First-principles data

Si2CN4 in Aea2, #41, Fe(C)
functional: DFT (r2SCAN)
distance from the Fe atom to its nearest neighbour, N (charge -3): 1.76 Å
displacement of the Fe atom from the lattice site (charge -3): 1.22 Å